DFT results

[a tunnelling model on r2SCAN (VASP, relaxed)] indium impurity occupying silicon site 1 in plane 3, surrounded by 4 Si, at an amorphous Ti0.33Si0.67 contact on silicon (sample 4): log10(contact resistivity in ohm-cm²) = -9.34